formula & space group & system & functional & remark & result \\
\hline
splitting of a free TaO2F molecule into neutral TaO2 and F fragments & - & - & ωB97M-V//ωB97X-D3(BJ) & not checked against measurements & bond dissociation energy at 0 K 6.06 eV \\
zincblende InP & F-43m & Sb on the In site (SbIn), defect charge of +2 & DFT-r2SCAN & - & onsite force constant Φii of the antimony atom along any direction 11.5 eV/Å² \\
Rh & Fm-3m & one fluorine atom captured by a single vacancy, F coordinated by 9 Rh, vacancy formation energy included, F referenced to gas-phase F2 & RPBE on rescaled r2SCAN geometries & not checked against measurements & E_sol (no ZPE) 1.34 eV; solution energy including r2SCAN zero-point energy 1.33 eV \\
gaseous IrH(CO)2 & - & name: dicarbonylhydridoiridium & ωB97M-V without VV10//ωB97X-D3(BJ) & - & magnitude of the dipole moment 1.41 D \\
elementary step MoO(NH2)* → Mo(NH)(OH)* on β-Mo2N(001) with Mo/N termination & - & - & RPBE//rev-vdW-DF2 & this method puts whole depositions too far uphill & reaction energy for separately adsorbed reactants and products 0.62 eV \\
gas-phase reaction [TaH5]2 → 2 TaH5 & - & - & CCSD(T)//PBE0-D3(BJ) & not checked against measurements & ΔH_diss(298 K) 308.1 kJ/mol \\
amorphous phase of In-Ga-Zn-O with 2:1:2 cation stoichiometry & - & O atom (bonded to 1 In, 2 Ga and 1 Zn; 2.53 Å from the defect) at interstitial H (charge +1; as a hydroxyl; nearest metals Zn at 2.4 Å, In at 2.5 Å, Ga at 2.5 Å, Ga at 2.5 Å and Zn at 2.6 Å) & LAK on r2SCAN geometries & such values missed their lab check; a learned potential made the glass & nuclear quadrupole coupling constant C_Q of ¹⁷O -3.59 MHz \\
Ta(NH2)F5* isomerization to Ta(HF)(NH)F4* on ε-TaN(10-11) (N termination) & - & - & harmonic transition-state theory on rev-vdW-DF2 & this method missed its lab check on barriers; a bond is so stretched that an adsorbate may be little more than its pieces; the barrier may be far too high, as the path may not begin at the reactant's lowest pose; only an estimate, as no saddle converged & log10 kf(200 °C) in s⁻¹ 1.1; log10 kf(300 °C) in s⁻¹ 3.2; log10 kf(400 °C) in s⁻¹ 4.6; log10 kb(300 °C) in s⁻¹, backward reaction 6.4 \\
the reaction Ru(tmm)(CO)* → Ru(tmm)* + CO* on Ru(0001) & - & tmm: trimethylenemethane & optB88-vdW//rev-vdW-DF2 & this method puts whole depositions too far uphill & reaction energy for separately adsorbed reactants and products 0.21 eV \\
rutile TiO2 with 1 Ti replaced by Si in a supercell of 8 formula units & - & (101)-oriented film fully strained on IrO2, P-1 symmetry, axes of the ideal rutile cell, monodomain at 0 K and fixed strain & r2SCAN+rVV10 with PBEsol's Born charges and ε∞ & this method missed its lab check; undoped rutile TiO2 comes out much too soft & lowest principal value of the static dielectric constant κ 76.9; second-largest principal static dielectric constant 99.5; highest principal value of the static permittivity tensor 127 \\
aqueous conversion of [Ca(C6H4O2)(H2O)6] (capped octahedral, singlet, ligand bound by 1 phenolic O) to [Ca(C6H4O2)(H2O)5] (capped trigonal prismatic, singlet, ligand bound by 2 phenolic O) & - & balanced by liquid water; ligand, in any protonation state: catecholate & r2SCAN-D4/SMD//B3LYP-D4 with no outer waters & not checked against measurements & Gibbs energy change under standard-state conditions at 25 °C 9.2 kJ/mol \\
N2H4(ads) → 2 NH2(ads) on Mo(110) with 6.2 preadsorbed Br atoms per nm² & - & 1.12 nm² of surface per periodic cell & r2SCAN+rVV10//rev-vdW-DF2 & the same calculation in rev-vdW-DF2 missed its lab check on clean surfaces' barriers & activation energy from the adsorbed reactant 0.67 eV; ETS − E(separately adsorbed products) 3.34 eV; ΔETS relative to the clean surface (gas-phase reference for both) 0.53 eV \\